Calculations on rhombohedral ZnCrTi(PO4)3 (space group R3c, rhombohedral) with r2SCAN+U yield an incompressibility of 150 GPa.